Formula	Space group	System	Functional	Remark	Conduction-band effective mass [m_0]
CdSiP2	I-42d	-1.5% biaxial strain in the (001) plane	PBEsol	-	0.33
Ca<sub>2</sub>VO<sub>4</sub>	Pbam, #55	FM ordering	r2SCAN	doubtful	4.51